At the r2SCAN ΔSCF on r2SCAN+rVV10 geometries level, a surface O atom (bonded to H and Zn, and to In of the adsorbate; 0.4 Å above the adsorbate-free surface's top heavy atom) beside the adsorbed product of the step O-H* + O-InMe2* → (O)2InMe* + CH4 (earlier: InMe3 binds at O-H and loses Me as CH4) on ZnO(0001) (wurtzite, hydroxylated, 5.6 bridging OH/nm²) (surface coverage 0.92 nm⁻²) (remark: its lab check passed, but had no case like this; the slab has an unscreened polarization field; the product may have lower forms) shows a screening component of the substrate-referenced oxygen 1s binding-energy shift of 0.89 eV.